Calculated properties

formula & space group & system & method & remark & result \\
\hline
non-crystalline In-Ga oxide of metal composition In:Ga = 3:1 & - & In atom (bonded to 6 O and 1 H; to 6 O without the defect; 2.32 Å from the defect) at interstitial H (charge -1; as H on metal; nearest metals In at 1.8 Å, In at 2.3 Å, Ga at 2.4 Å, Ga at 2.6 Å and Ga at 2.9 Å) & LAK on r2SCAN geometries & such values missed their lab check, which had only other elements; a learned potential made the glass; it may ionize in a larger cell; usually not the lowest form at this charge & C_Q(¹¹⁵In) 244 MHz \\
an O vacancy near the interface of SiO2 on Si0.75Ge0.25(001) strained to Si & - & 0.1 Å into the amorphous SiO2 from interface 1, total charge +1, reaction: Si-H-Si → Si-Si + H on a nearby anion & r2SCAN & one path at one site in one model; more than one step, with one saddle converged; not checked against measurements & barrier for the forward reaction 1.87 eV; activation energy for the reverse reaction, Ea,r 1.04 eV \\
polar orthorhombic (Pca21) Hf0.5Zr0.5O2 with Y on 6.25% of the cation sites and P on 6.25% of the cation sites & - & stress-free, one quasi-random Hf14Zr14Y2P2O64 cell, single domain, axis 1 the long one and 3 along the polarization as counted from fluorite & PBEsol & not checked against measurements; functionals disagree widely & e33 -0.65 C m⁻² \\
the reaction Ir(C2H4)2(Cp)* → Ir(cyclo[CCHCHCHCH])(C2H4)2* + H* on Ir(211) precovered with 1.6 (Cp) per nm² & - & 1.82 nm² cell & optB88-vdW//rev-vdW-DF2 & the same calculation in rev-vdW-DF2 missed its lab check on clean surfaces' barriers; an adsorbate's ring lies on the surface, and has nearly left its metal & transition-state energy relative to the adsorbed reactant 0.63 eV \\
gaseous StBu & - & name: tert-butanethiyl radical & G0W0@ωB97X-D3(BJ)//ωB97X-D3(BJ) & not checked against measurements & IE of occupied level 13, numbered from the top with degenerate levels merged 22.1 eV; IE of occupied level 14, numbered from the top with degenerate levels merged 22.6 eV; IE of occupied level 15, numbered from the top with degenerate levels merged 22.7 eV; IE of occupied level 16, numbered from the top with degenerate levels merged 26.2 eV \\
bare Mo(110) & - & band of the antisymmetric W-Cl stretch of Cl bonded to Mo and W (one mode per cell) at the reacting site after the step WCl5 → WCl4* + Cl*, 1.1 nm² cell & rev-vdW-DF2 & such values missed their lab check in r2SCAN+rVV10; the product may have lower forms & wave number (harmonic) 302 cm⁻¹ \\
aluminum nitride (AlN) & - & vacancy-germanium pair (v(Al)–Ge(Al)), charge -1, spin 1/2, about Cs symmetry, nucleus: Ge with 4 N at 1.79 to 1.91 Å, part of the defect, 4.9 Å from the atom with the most spin & HSE06 & - & germanium-73 quadrupole coupling constant (QCC) 40.3 MHz; quadrupole asymmetry parameter 0.35; spin density integrated over the atom's Voronoi cell 0.000 electrons \\
β-ZrF4(100) & - & ligand transfer F* + SiCl4 → Cl* + SiFCl3, which hands Cl to a top Zr atom (originally bonded to 6 F; already with 2 Cl in place of as many F), 1.54 nm² cell & rev-vdW-DF2//r2SCAN+rVV10 & not checked against measurements; other bonds change too & reaction energy from the separated reactants to the separated products -0.24 eV \\
gaseous RuH2(O)F2 & - & - & ωB97X-D3(BJ) & a species has a lower, rearranged form & permanent electric dipole moment (μ) 3.32 D \\
Si2CN4 & Aea2 & Cu on Si's site & r2SCAN with HSE06 band edges & the carriers may be the host's own; a charge may not be stable; this method missed its lab check & lowest stable charge state q -3 e \\
gallium nitride (GaN) & - & phosphorus-aluminum pair (P(N)–Al(Ga)), net spin 1 μB at charge +1 and 0 μB at charge 0 & DD-r2SCAN & the pair isn't bound at some charges; from an extrapolated curve; such barriers missed their lab check, and real ones can be far lower & classical hole capture barrier at charge 0 from the configuration coordinate diagram 0.00 eV; Marcus barrier for valence-band hole capture by the 0 charge state 0.00 eV \\
layered hexagonal (held flat) GaN with Zn on 8.33% of the cation sites and Ti on 8.33% of the cation sites & - & clamped to the wurtzite phase's (0001) plane at -2% biaxial strain, one quasi-random Ga40Zn4Ti4N48 cell & r2SCAN+rVV10 & not checked against measurements & cell parameter a 3.132 Å; c-axis length 5.152 Å \\
β2(2×4) InAs (001) slab with an otherwise bare surface & - & reaction AsH3(g) + Cl* → AsH2* + HCl(g) (exchange with a surface group; the molecule's H atom bonds to the surface group's Cl atom, and the rest of the molecule stays on the surface) at a surface In atom at the trench's edge, a neighbouring As bears H, 2.96 nm² cell & r2SCAN+rVV10 & not checked against measurements & adsorption energy before reaction (negative if bound) -0.66 eV; reaction energy from separated reactants to separated products 0.44 eV; ΔE_rxn from the separated reactants to the adsorbed products, prior to desorption -0.04 eV; E_des (product) 0.48 eV \\
tantalum nitride (TaN) & P6̄2m, no. 189 & bromine diffusing interstitially, at rest Br takes a site of N and pushes that atom out & RPBE on rescaled r2SCAN geometries & not checked against measurements; the small cell strains the interstitial, raising its energy; the small cell strains the saddle, raising its energy; a lower path may have been missed & Em (3D diffusion, without ZPE) 4.34 eV; ZPE-corrected 3D migration barrier (ZPE from r2SCAN) 4.33 eV \\
V2AlC & P63/mmc & W migration by the vacancy mechanism, on Al's site, paired with a vacancy of Al & r2SCAN & - & μ(W) in the lowest-energy state 0 μ_B; relaxation volume Ω_rel of the lowest-energy state -0.2 Å^3; shortest W–V interatomic distance in the most stable configuration 2.71 Å; shortest W–Al interatomic distance in the most stable configuration 2.85 Å \\
bare anatase TiO2(101) & - & one impact of a neutral 25 eV Ar atom, incident along the normal, aimed at a point 0.1 Å from the highest Ti atom, on a line that passes 1.58 Å from O at the top and 0.10 Å from Ti 0.9 Å below the top, slab at 0 K, depths below the host's highest atom, negative above it & r2SCAN molecular dynamics & one trajectory, not a mean & kinetic energy (KE) of the bombarding particle after 45.8 fs 2.32 eV; kinetic energy (KE) of the bombarding particle after 62.7 fs 2.85 eV; kinetic energy (KE) of the bombarding particle after 79.3 fs 2.87 eV; kinetic energy (KE) of the bombarding particle after 96 fs 2.85 eV; kinetic energy (KE) of the bombarding particle after 114.4 fs 2.83 eV \\
antiferrodistortive strontium titanate & - & cadmium incorporated on the titanium sublattice (Cd(Ti)), net spin 1 μB at charge +1 and 0 μB at charge 0, in a metastable form at charge 0 & HSE06 + one-dimensional multiphonon theory & depends on the cell's size; may include a distortion of the host itself; from an extrapolated curve; such values missed their lab check badly, and real capture can be far faster & hole capture cross section by direct multiphonon emission at 300 K for the defect in charge state 0 3.4e-17 cm²; hole capture cross section by direct multiphonon emission at 150 K for the defect in charge state 0 6e-18 cm²; hole capture cross section by direct multiphonon emission at 450 K for the defect in charge state 0 8.1e-17 cm²; Cp (300 K, direct multiphonon capture, defect charge q = 0 before capture) 2.2e-10 cm³/s; activation energy of the hole capture cross section near 300 K for charge state 0 0.06 eV \\
subsurface C_i in ScSi(010) (Sc termination) & - & axes c < a < b, 1.7 C atoms/nm², most stable site 2.15 to 4.3 Å deep & rev-vdW-DF2 & this method missed its lab check on pure metals; run without spin, though it may be magnetic & absorption energy (C referenced to gas-phase CH₄ − 2 H₂, negative = exothermic) 1.91 eV; E_rel with respect to C_ads -0.53 eV \\
amorphous InGaZnO₄ surface carrying 6.9 × 10¹⁴ OH/cm² & - & band of the bend of OH bonded to Ga and In (the higher in wavenumber of 2 such; one mode per cell) at the reacting site before the step O-H* + O-SiH2(NHtBu)* → (O)2SiH2* + tBuNH2 (earlier: SiH2(NHtBu)2 binds at O-H and loses NHtBu as tBuNH2), 1.2 nm² cell & r2SCAN+rVV10 & such values missed their lab check in r2SCAN+rVV10; one small patch, and a learned potential made the glass & wave number (harmonic) 1148 cm⁻¹; harmonic frequency with H replaced by D 852 cm⁻¹ \\
bare rutile SnO2(110) & - & ordered monolayer of the phosphonic acid C6H6F9O3P (R-PO(OH)2 → RPO3H* + H*, R = 1H,1H,2H,2H-perfluorohexyl, H* on a surface anion) & rev-vdW-DF2 & this kind of calculation missed its lab check; sensitive to the slab's thickness; at one density or more, a proton has passed between the heads, so the equation gives their average form; at one density or more, protons moved, so the layer isn't quite the equation's product & surface coverage that minimizes the energy per molecule (out of 1.86, 2.33 and 3.11) 1.86 molecules/nm² \\
bare Ru(0001) & - & ordered monolayer of the phosphonic acid C6H6F9O3P (R-PO(OH)2 → RPO3H* + ½ H2, R = 1H,1H,2H,2H-perfluorohexyl), 2.65 molecules per nm², 1 per cell & optB88-vdW on rev-vdW-DF2 geometries & not checked against measurements & energy of reaction per attached molecule starting from the unfunctionalised substrate and the gas (negative if downhill) -2.51 eV \\
zirconium carbide (ZrC) & Fm3̄m, no. 225 & Pt dissolved, rich limits set by the pure elements or spontaneous vacancies, ignoring other compounds & PBEsol on r2SCAN geometries & the same calculation in r2SCAN missed its lab check; this route is in doubt & Q (V_Zr mechanism, equilibrium, Zr-rich, from the most stable site) 12.09 eV; activation energy for Zr-vacancy-mediated diffusion at equilibrium under C-rich conditions, referenced to the most stable site 9.52 eV \\
non-crystalline Ga-Zn oxide of metal composition Ga:Zn = 5:1 & - & Ga atom (bonded to 4 O; 3.07 Å from the defect) at interstitial H (charge +1; as a hydroxyl; nearest metals Ga at 2.3 Å, Ga at 2.5 Å, Zn at 2.6 Å, Ga at 2.6 Å and Zn at 3.1 Å) & r2SCAN & such values missed their lab check; a learned potential made the glass & ⁷¹Ga quadrupole coupling C_Q (eQV_zz/h) -20.1 MHz; η (EFG) 0.23 \\
SiMe3Cl adsorbed on Si(100)-(2×1), with one Br on each dimer atom & - & coverage 0.85 per nm², intact & r2SCAN+rVV10 & - & E_def(surface) 0.00 eV; adsorbate contribution to the deformation energy 0.00 eV; interaction energy of the strained adsorbate and surface in the distortion/interaction analysis -0.35 eV; ΔEc,nl on adsorption (nonlocal dispersion term) -0.24 eV \\